DFT results

## Fe₁₁Si₅ in Pm3̄m
r2SCAN+DMFT at 600 K with a fixed double counting results
resistivity's change with a tenth of the assumed scattering rate: 5 %
paramagnet's power factor at 600 K by DMFT: 2.3 μW/(cm K²)
paramagnet's electronic thermal conductivity at 600 K by DMFT: 6.4 W/(m K)

## Fe8Al2Si in R-3m, double counting: fixed, bands: r2scan, kelvin: 600
r2SCAN+DMFT at 600 K with a fixed double counting results
resistivity's change with a tenth of the assumed scattering rate: 1 %
paramagnet's power factor at 600 K by DMFT: 1.2 μW/(cm K²)
paramagnet's electronic thermal conductivity at 600 K by DMFT: 8.1 W/(m K)

## Mo5Mn in P4/mmm, double counting: fixed, bands: r2scan, kelvin: 600
r2SCAN+DMFT at 600 K with a fixed double counting results
resistivity's change with a tenth of the assumed scattering rate: 66 %

## Co₂CrGa Heusler alloy
r2SCAN+DMFT at 600 K with a fixed double counting results
resistivity's change with a tenth of the assumed scattering rate: 10 %
paramagnet's electronic thermal conductivity at 600 K by DMFT: 9.0 W/(m K)

## Fe₈Al₂Ge in C2/m
r2SCAN+DMFT at 600 K with a fixed double counting results
resistivity's change with a tenth of the assumed scattering rate: 2 %
paramagnet's power factor at 600 K by DMFT: 0.4 μW/(cm K²)
paramagnet's electronic thermal conductivity at 600 K by DMFT: 9.3 W/(m K)

## Mn₃Fe in Pmmm
r2SCAN+DMFT at 600 K with a fixed double counting results
resistivity's change with a tenth of the assumed scattering rate: 5 %
paramagnet's power factor at 600 K by DMFT: 0.0 μW/(cm K²)
paramagnet's electronic thermal conductivity at 600 K by DMFT: 14.0 W/(m K)

## Fe4CoB2P in I4/mcm
r2SCAN+DMFT at 600 K with a fixed double counting results
resistivity's change with a tenth of the assumed scattering rate: 16 %
paramagnet's electronic thermal conductivity at 600 K by DMFT: 13.0 W/(m K)

## Nd₂Fe₁₂P₇ in P6̄
r2SCAN+DMFT at 600 K with a fixed double counting results
resistivity's change with a tenth of the assumed scattering rate: 16 %
paramagnet's electronic thermal conductivity at 600 K by DMFT: 5.7 W/(m K)

## Co₃Ni₁₃ in Amm2
r2SCAN+DMFT at 600 K with a fixed double counting results
resistivity's change with a tenth of the assumed scattering rate: 25 %
paramagnet's power factor at 600 K by DMFT: 0.1 μW/(cm K²)
paramagnet's electronic thermal conductivity at 600 K by DMFT: 38.1 W/(m K)

## Sr2MnRuO6 in I4/m, double counting: fixed, bands: pbesol, kelvin: 600
PBEsol+DMFT at 600 K with a fixed double counting results
resistivity's change with a tenth of the assumed scattering rate: 12 %
paramagnet's power factor at 600 K by DMFT: 0.8 μW/(cm K²)
paramagnet's electronic thermal conductivity at 600 K by DMFT: 3.0 W/(m K)

## D019 Mn₃Ga, j: 0.55, double counting: fixed, bands: r2scan, kelvin: 600
r2SCAN+DMFT at 600 K with J = 0.55 eV and a fixed double counting results
resistivity's change with a tenth of the assumed scattering rate: 8 %
paramagnet's power factor at 600 K by DMFT: 0.0 μW/(cm K²)
paramagnet's electronic thermal conductivity at 600 K by DMFT: 11.0 W/(m K)

## Fe₅Pd₇ in P4/mmm, double counting: fixed, bands: r2scan, kelvin: 600
r2SCAN+DMFT at 600 K with a fixed double counting results
resistivity's change with a tenth of the assumed scattering rate: 8 %
paramagnet's power factor at 600 K by DMFT: 0.9 μW/(cm K²)
paramagnet's electronic thermal conductivity at 600 K by DMFT: 14.6 W/(m K)